Calculated properties

Ba₃Cd₂As₄ in C2/m, monoclinic by r²SCAN → computed electronic band gap 0.00 eV
Hg₃BeS₄ in I4̄2m, tetragonal by HSE06+D3 → computed electronic band gap 1.48 eV
LaScS3 in Pnma by HSE → computed electronic band gap 2.79 eV
Pr₂PdO₄ in Cmce, orthorhombic by HSE (remark: 4f levels left out) → computed electronic band gap 1.44 eV
K₂Cu₂SnTe₄ in Fmm2, orthorhombic by HSE → computed electronic band gap 1.01 eV
ZrSe₂S in P2₁/m, monoclinic by HSE → computed electronic band gap 1.28 eV
Zr₈C₂N₃ in C2/m, monoclinic by r²SCAN → computed electronic band gap 0.00 eV
SrAg₂SnS₄ in I222, orthorhombic by DD-RSH-CAM with spin-orbit coupling → computed electronic band gap 1.59 eV